Calculations on Bi2 O6 Pb1 (space group P-31m) with optB88-vdW yield an elastic constant C44 of 36.80 GPa, a Poisson's ratio (Hill average) of 0.314, a longitudinal speed of sound in a polycrystal of 3.933 km/s, a transverse speed of sound in a polycrystal of 2.049 km/s and an elastic Debye temperature of 266.7 K. With r2SCAN meta-GGA, we obtain for As1 F5 K2 O1 (space group I4mm) an elastic constant C44 of 11.15 GPa, a Poisson's ratio (Hill average) of 0.300, a longitudinal speed of sound in a polycrystal of 3.423 km/s, a transverse speed of sound in a polycrystal of 1.831 km/s and an elastic Debye temperature of 245.5 K.